Simulation summary

Crystal  Symmetry  Case  Functional  Near-Fermi-level density of states (DOS, window half-width ≈ 0.4 eV) [states/eV per atom]
orthorhombic AuLa5Sn2  Pbam  Ge atom occupying a Sn lattice site, 1 in 8  BEEF-vdW  1.124